Crystal & Symmetry & Case & Theory & Result \\
\hline
gamma-SrRh₂As₂ (101) surface & - & 19.1 Å slab & LDA & DOS within ~0.2 eV of EF 0.535 states/eV per atom \\
TaVSi₂As₂ & #99 & - & PBEsol+DMFT & largest lasting magnetic moment of any d shell in the paramagnetic regime 0.111 μ_B; largest equal-time local magnetic moment of any d shell 1.798 μ_B; ratio of the quasiparticle effective mass to the band mass 1.099 \\